r²SCAN ΔSCF on r²SCAN+rVV10 geometries run on OH-terminated m-HfO2(-111) (terminal OH: 2.3 nm⁻², bridging OH: 2.3 nm⁻²), Ga atom (in GaHO; bonded to O, and to 3 O of the surface) of the adsorbed product of the step O-H* + O-Ga(OH)2* → (O)2Ga(OH)* + H2O (earlier: GaMe3 binds at O-H and loses Me as CH4, then H2O replaces the grafted group's Me with OH, releasing CH4 (twice)), 0.76 nm⁻² coverage (remark: its lab check passed, but had no case like this; its calibration, in a metal, may not carry over; the product may have lower forms) finished: Ga 2p3/2 core ionization energy (relative to the vacuum level of the surface with no adsorbate, calibrated using one experimental peak) = 1122.93 eV
r²SCAN ΔSCF on r²SCAN+rVV10 geometries run on bare GaAs(110), surface Ga atom (bonded to 3 As, and to N of the adsorbate; 0.3 Å below the adsorbate-free surface's top heavy atom; one of 2 alike) beside intact adsorbed Hf(NMe2)4, coverage 0.74 per nm² (remark: its lab check passed, but had no case like this; its calibration, in a metal, may not carry over) finished: Ga 2p3/2 core ionization energy (relative to the vacuum level of the surface with no adsorbate, calibrated using one experimental peak) = 1121.83 eV
PBEsol ΔSCF on r²SCAN+rVV10 geometries run on bare β-Ga2O3 (010) surface, surface Ga atom (bonded to 3 O, and to Br of the adsorbate; 0.1 Å below the adsorbate-free surface's top heavy atom; Ga-O 1.81 to 1.87 Å, Ga-adsorbate Br 2.41 Å) beside reacted HBr (split into Br (on Ga) and H (on O)), 0.73 nm⁻² coverage (remark: its lab check passed, but had no case like this; the surface is metastable, as it has a lower form; its calibration, in a metal, may not carry over; other products may be lower) finished: Ga 2p3/2 core ionization energy (relative to the vacuum level of the surface with no adsorbate, calibrated using one experimental peak) = 1123.79 eV
r²SCAN ΔSCF on r²SCAN+rVV10 geometries run on hydroxylated α-cristobalite SiO2(101) (single silanols, 4.9 OH/nm²), Ga atom (in C4H10GaO3; bonded to 2 C, and to O of the surface) of the adsorbed product of the step O-GaEt2* + O3 → O-GaEt(CH2CH2-OOOH)* (earlier: GaEt3 binds at O-H and loses Et as C2H6), 0.61 nm⁻² coverage (remark: its lab check passed, but had no case like this; its calibration, in a metal, may not carry over; the product may have lower forms) finished: Ga 2p3/2 core ionization energy (relative to the vacuum level of the surface with no adsorbate, calibrated using one experimental peak) = 1122.90 eV
r²SCAN ΔSCF on r²SCAN+rVV10 geometries run on bare Cu2O(111) surface, Ga atom (in C2H6Ga; bonded to 2 C, and to 2 O of the surface) of reacted GaMe3 (split into C2H6Ga (on O) and CH3O (with O from the slab, with no bond to the surface)), 0.81 nm⁻² coverage (remark: its lab check passed, but had no case like this; another termination may be more stable; the surface is metastable, as it has a lower form; includes a rearrangement of the slab; its calibration, in a metal, may not carry over; other products may be lower) finished: Ga 2p3/2 core ionization energy (relative to the vacuum level of the surface with no adsorbate, calibrated using one experimental peak) = 1121.98 eV
r²SCAN ΔSCF on r²SCAN+rVV10 geometries run on hydroxylated (0001) slab of wurtzite ZnO (bridging OH: 5.6 nm⁻²), Ga atom (in C4H12GaN2; bonded to 2 N, and to 2 O of the surface) of the adsorbed product of the step O-H* + Ga(NMe2)3 → O-Ga(NMe2)2* + HNMe2, 0.92 nm⁻² coverage (remark: its lab check passed, but had no case like this; the slab has an unscreened polarization field; the slab's own field lowers the top's lines by roughly 0.2 eV against the substrate's; its calibration, in a metal, may not carry over; the product may have lower forms) finished: Ga 2p3/2 core ionization energy (relative to the vacuum level of the surface with no adsorbate, calibrated using one experimental peak) = 1119.63 eV
PBEsol ΔSCF on r²SCAN+rVV10 geometries run on hydroxylated cubic bixbyite In2O3(111) (3.4 bridging OH/nm²), Ga atom (in C4H10Ga; bonded to 2 C, and to 2 O of the surface) of the adsorbed product of the step O-H* + GaEt3 → O-GaEt2* + C2H6, 0.56 nm⁻² coverage (remark: its lab check passed, but had no case like this; its calibration, in a metal, may not carry over; the product may have lower forms) finished: Ga 2p3/2 core ionization energy (relative to the vacuum level of the surface with no adsorbate, calibrated using one experimental peak) = 1120.80 eV
r²SCAN ΔSCF on r²SCAN+rVV10 geometries run on bare In0.5Ga0.5As(110) surface, surface Ga atom (bonded to 3 As, and to C of the adsorbate; 0.7 Å below the adsorbate-free surface's top heavy atom) beside intact adsorbed CO, 0.69 nm⁻² coverage (remark: its lab check passed, but had no case like this; the alloy is an ordered stand-in; its calibration, in a metal, may not carry over) finished: Ga 2p3/2 core ionization energy (relative to the vacuum level of the surface with no adsorbate, calibrated using one experimental peak) = 1122.05 eV
HSE06 ΔSCF on r²SCAN+rVV10 geometries run on bare GaN(10-10) surface, surface Ga atom (bonded to 3 N, and to O of the adsorbate; level with the adsorbate-free surface's top heavy atom) beside intact adsorbed N2O, 1.01 nm⁻² coverage (remark: its lab check passed, but had no case like this; its calibration, in a metal, may not carry over) finished: Ga 2p3/2 core ionization energy (relative to the vacuum level of the surface with no adsorbate, calibrated using one experimental peak) = 1122.01 eV